Simulation summary

When CsZnMoF₆ in Imma is calculated with r2SCAN+U, the mean Bader basin volume V_Bader of Cs is 38.8 Å^3, the mean Bader basin volume V_Bader of Zn is 8.4 Å^3, the mean Bader basin volume V_Bader of Mo is 12.9 Å^3 and the mean Bader basin volume V_Bader of F is 15.1 Å^3.
We ran r2SCAN+rVV10 on Ba₄SeS₃ in P2/m and found that its B/G ratio is 1.92, its compressional wave velocity is 4.01 km s⁻¹, its transverse speed of sound is 2.22 km s⁻¹, its Debye velocity is 2.47 km s⁻¹, its Θ_D is 230 K and its κ_L,min is 0.46 W m⁻¹ K⁻¹.
We ran r2SCAN on Ca2SF2 in P-3m1 and found that its distance between the nearest calcium and fluorine atoms is 2.34 Å and its distance between the nearest calcium and sulfur atoms is 2.82 Å.
When V2Ni6Ir in C2/m is calculated with r2SCAN, the absorption cross section per particle volume (C_abs/V) for a small sphere immersed in water, 400 to 700 nm is 8.0 μm²/μm³ and the absorption cross section per particle volume (C_abs/V) for a small sphere immersed in water, 700 to 1350 nm is 2.5 μm²/μm³.
When La₄AsNSe₂ in P2/m is calculated with r2SCAN+rVV10, the magnitude of the N quadrupole coupling constant is 0.276 MHz and the highest NQR transition frequency for N is 0.220 MHz.
We ran r2SCAN on Cu₃Zn₁₃ in Amm2 and found that its absorption cross section per particle volume (C_abs/V) for a small sphere immersed in water, 400 to 700 nm is 7.3 μm²/μm³ and its absorption cross section per particle volume (C_abs/V) for a small sphere immersed in water, 700 to 1350 nm is 4.9 μm²/μm³.
When LiRaGaF₆ in P312 is calculated with r2SCAN, the effective mass of electrons is 0.52 m0.
When ScMg₂CBi in P4/mmm is calculated with r2SCAN, the shear modulus is 68.2 GPa, the modulus of elasticity in tension is 161 GPa, the transverse contraction ratio is 0.18, the mass density is 5.71 g cm⁻³, the bulk modulus of elasticity is 83.7 GPa and the universal anisotropy index A^U is 0.08.
When HfNiRhIn in F-43m is calculated with r2SCAN, the Fermi-level DOS projected onto Hf 5d orbitals (per eV per Hf atom) is 0.40, the Fermi-level DOS projected onto Ni 3d orbitals (per eV per Ni atom) is 0.48, the Fermi-level DOS projected onto Rh 4d orbitals (per eV per Rh atom) is 0.48, the Fermi-level DOS projected onto In 5s orbitals (per eV per In atom) is 0.020 and the Fermi-level DOS projected onto In 5p orbitals (per eV per In atom) is 0.25.
When Rb₃TeF₈ in I4̄2m is calculated with r2SCAN, the mean Bader basin volume V_Bader of Rb is 27.1 Å^3, the mean Bader basin volume V_Bader of Te is 9.8 Å^3 and the mean Bader basin volume V_Bader of F is 15.1 Å^3.
When Ni3SnSe4 in C2 is calculated with r2SCAN, the magnetization M is 0.00 μ_B/atom.
We ran r2SCAN on LuRh₃B₂ in P6/mmm and found that its absorptive part of the interband relative permittivity at 0.5 eV is 61, its absorptive part of the interband relative permittivity at 0.75 eV is 35, its absorptive part of the interband relative permittivity at 1 eV is 29, its absorptive part of the interband relative permittivity at 1.25 eV is 24, its absorptive part of the interband relative permittivity at 1.5 eV is 22 and its absorptive part of the interband relative permittivity at 2 eV is 15.